First-principles data

Q: What does r2SCAN with semicore states give for an O atom (bonded to 4 In at 2.16 to 2.19 Å) in amorphous multicomponent oxide with In, Ga and Zn cations in a mole ratio of 4:1:1 (defect-free, melt-quenched sample 1) (remark: such values missed their lab check; a learned potential made the glass)?
A: The ¹⁷O quadrupole coupling constant (C_Q) is -0.76 MHz.